DFT results

amorphous multicomponent oxide with In, Ga and Zn cations in a mole ratio of 1:1:4, In atom (neighbours O at 2.05, 2.06, 2.18, 2.19 and 2.30 Å; nearest metal Zn at 3.07 Å; 3.55 Å from the defect) at interstitial H (charge 0; as H on metal; nearest metals Zn at 1.7 Å, Zn at 2.0 Å, Zn at 3.0 Å, Zn at 3.2 Å and In at 3.3 Å) by LAK on r2SCAN geometries (remark: a learned potential made the glass; the structure isn't a minimum in HSE06; this form is never the stable one in HSE06) => s contribution to the local spin moment in the PAW sphere -0.001 electrons, p-projected spin density integrated over the atomic PAW sphere -0.001 electrons, d-orbital spin population in the atom's PAW sphere 0.000 electrons
amorphous In-Ga-Zn oxide (In:Ga:Zn = 1:2:1), Ga atom (neighbours O at 1.86, 1.91, 1.91, 2.03 and 2.20 Å; nearest metal Zn at 2.87 Å; 2.96 Å from the defect) at interstitial H (charge 0; as H on metal; nearest metals Zn at 1.9 Å, Ga at 2.7 Å, Ga at 3.0 Å, Ga at 3.2 Å and Zn at 3.4 Å) by HSE06 on r2SCAN geometries (remark: a learned potential made the glass; the structure isn't a minimum in HSE06; this form is never the stable one in HSE06) => s contribution to the local spin moment in the PAW sphere -0.001 electrons, p-projected spin density integrated over the atomic PAW sphere -0.002 electrons, d-orbital spin population in the atom's PAW sphere 0.000 electrons
amorphous InGaZnO4 of low density (5.24 g/cm³), In atom (neighbours O at 2.09, 2.11, 2.12, 2.17 and 2.22 Å; nearest metal In at 3.11 Å; 2.29 Å from the defect) at an O vacancy (charge +1; the missing O was bonded to 2 In and 1 Ga; nearest metals Ga at 1.8 Å, In at 2.3 Å, In at 2.4 Å, Ga at 3.2 Å and In at 3.4 Å) by LAK on r2SCAN geometries (remark: a learned potential made the glass; this form is never the stable one in HSE06) => s contribution to the local spin moment in the PAW sphere 0.002 electrons, p-projected spin density integrated over the atomic PAW sphere 0.001 electrons, d-orbital spin population in the atom's PAW sphere 0.004 electrons
amorphous Ga2O3, Ga atom (neighbours O at 1.89 and 1.92 Å; H at 1.58 Å; nearest metal Ga at 3.03 Å; 1.2 Å from the defect) with the most spin in its sphere at an O vacancy holding one H (charge 0; as H on metal; the missing O was bonded to 2 Ga; nearest metals Ga at 1.2 Å, Ga at 2.2 Å, Ga at 3.2 Å, Ga at 3.5 Å and Ga at 3.5 Å) by r²SCAN (remark: a learned potential made the glass; this form is never the stable one in HSE06) => s contribution to the local spin moment in the PAW sphere 0.078 electrons, p-projected spin density integrated over the atomic PAW sphere 0.153 electrons, d-orbital spin population in the atom's PAW sphere 0.006 electrons
amorphous Ga-Zn-O with Ga:Zn = 2:1, Ga atom (neighbours O at 1.82, 1.83, 1.83 and 1.85 Å; nearest metal Zn at 3.03 Å; 4.66 Å from the defect) at an O vacancy holding one H (charge 0; as H on metal; the missing O was bonded to 3 Ga; nearest metals Ga at 1.7 Å, Ga at 1.7 Å, Ga at 2.0 Å, Ga at 3.3 Å and Zn at 3.4 Å) by HSE06 on r2SCAN geometries (remark: a learned potential made the glass; this form is never the stable one in HSE06) => s contribution to the local spin moment in the PAW sphere 0.002 electrons, p-projected spin density integrated over the atomic PAW sphere 0.002 electrons, d-orbital spin population in the atom's PAW sphere 0.001 electrons
amorphous In-Ga-Zn oxide (In:Ga:Zn = 2:3:1), Zn atom (neighbours O at 1.85, 1.96 and 2.06 Å; nearest metal Zn at 2.57 Å; 1.89 Å from the defect) with the most spin in its sphere at an O vacancy (charge +1; the missing O was bonded to 1 In, 1 Ga and 2 Zn; nearest metals Zn at 1.9 Å, Zn at 1.9 Å, Ga at 2.0 Å, In at 2.4 Å and In at 3.3 Å) by LAK on r2SCAN geometries (remark: a learned potential made the glass; the structure isn't a minimum in HSE06; this form is never the stable one in HSE06) => s contribution to the local spin moment in the PAW sphere 0.062 electrons, p-projected spin density integrated over the atomic PAW sphere 0.068 electrons, d-orbital spin population in the atom's PAW sphere 0.004 electrons
amorphous multicomponent oxide with In, Ga and Zn cations in a mole ratio of 1:3:2, Ga atom (neighbours O at 1.84, 1.88, 1.90, 2.09 and 2.10 Å; nearest metal Zn at 3.04 Å; 4.66 Å from the defect) at an O vacancy holding one H (charge 0; as H on metal; the missing O was bonded to 1 In and 2 Ga; nearest metals Ga at 1.6 Å, Ga at 1.9 Å, In at 2.5 Å, Zn at 3.3 Å and In at 3.5 Å) by HSE06 on r2SCAN geometries (remark: a learned potential made the glass; it may ionize in a larger cell; this form is never the stable one in HSE06) => s contribution to the local spin moment in the PAW sphere 0.004 electrons, p-projected spin density integrated over the atomic PAW sphere 0.004 electrons, d-orbital spin population in the atom's PAW sphere 0.001 electrons
amorphous multicomponent oxide with In, Ga and Zn cations in a mole ratio of 3:1:2, O atom (neighbours Zn at 2.02 Å (which has 5 O), Zn at 2.06 Å (5 O), In at 2.11 Å (4 O), In at 2.16 Å (6 O); 2.62 Å from the defect) at interstitial H (charge 0; as H on metal; nearest metals Zn at 1.9 Å, In at 2.0 Å, Ga at 2.6 Å, In at 2.9 Å and Zn at 3.0 Å) by LAK on r2SCAN geometries (remark: a learned potential made the glass; the structure isn't a minimum in HSE06; this form is never the stable one in HSE06) => s contribution to the local spin moment in the PAW sphere 0.003 electrons, p-projected spin density integrated over the atomic PAW sphere 0.114 electrons
amorphous Ga-Zn oxide (Ga:Zn = 1:1), Zn atom (neighbours O at 1.84, 1.91 and 2.05 Å; nearest metal Zn at 2.87 Å; 2.02 Å from the defect) at an O vacancy (charge +1; the missing O was bonded to 2 Ga and 2 Zn; nearest metals Ga at 1.7 Å, Zn at 2.0 Å, Ga at 2.5 Å, Zn at 2.7 Å and Zn at 2.9 Å) by HSE06 on r2SCAN geometries (remark: a learned potential made the glass; this form is never the stable one in HSE06) => s contribution to the local spin moment in the PAW sphere 0.015 electrons, p-projected spin density integrated over the atomic PAW sphere 0.029 electrons, d-orbital spin population in the atom's PAW sphere 0.012 electrons
amorphous In-Ga-Zn oxide (In:Ga:Zn = 1:1:2), In atom (neighbours O at 2.08, 2.11, 2.14, 2.15 and 2.23 Å; nearest metal Zn at 3.06 Å; 4.76 Å from the defect) at an O vacancy (charge +1; the missing O was bonded to 2 In, 1 Ga and 1 Zn; nearest metals Ga at 1.9 Å, In at 2.1 Å, Zn at 2.5 Å, In at 2.7 Å and Ga at 3.0 Å) by HSE06 on r2SCAN geometries (remark: a learned potential made the glass; this form is never the stable one in HSE06) => s contribution to the local spin moment in the PAW sphere 0.005 electrons, p-projected spin density integrated over the atomic PAW sphere 0.004 electrons, d-orbital spin population in the atom's PAW sphere 0.001 electrons
amorphous multicomponent oxide with In, Ga and Zn cations in a mole ratio of 1:4:1, In atom (neighbours O at 2.03, 2.05, 2.08, 2.34 and 2.42 Å; nearest metal Ga at 3.02 Å; 4.96 Å from the defect) at an O vacancy (charge +1; the missing O was bonded to 1 Ga and 2 Zn; nearest metals Ga at 1.8 Å, Zn at 2.0 Å, Zn at 2.3 Å, Ga at 3.2 Å and Ga at 3.5 Å) by r²SCAN (remark: a learned potential made the glass; this form is never the stable one in HSE06) => s contribution to the local spin moment in the PAW sphere 0.005 electrons, p-projected spin density integrated over the atomic PAW sphere 0.003 electrons, d-orbital spin population in the atom's PAW sphere 0.001 electrons
amorphous multicomponent oxide with In, Ga and Zn cations in a mole ratio of 5:1:6, Zn atom (neighbours O at 1.96, 1.97, 1.97 and 2.14 Å; H at 1.73 Å; nearest metal Zn at 2.65 Å; 1.73 Å from the defect) at interstitial H (charge 0; as H on metal; nearest metals Zn at 1.7 Å, Zn at 1.7 Å, In at 3.0 Å, Ga at 3.3 Å and Zn at 3.7 Å) by LAK on r2SCAN geometries (remark: a learned potential made the glass; the structure isn't a minimum in HSE06; this form is never the stable one in HSE06) => s contribution to the local spin moment in the PAW sphere -0.010 electrons, p-projected spin density integrated over the atomic PAW sphere -0.008 electrons, d-orbital spin population in the atom's PAW sphere 0.096 electrons